Calculated properties

With r2SCAN, we obtain for an N dangling bond (backed by two Si) near the interface of nitrided SiO2 on Si(001) (2.0 Å into the amorphous SiO2 from interface 2, Fermi level at the VBM of Si, against H2 molecules) (remark: one site in one model; not checked against measurements) a formation energy of the charge state -1 defect from the hydrogen-passivated site of 2.29 eV.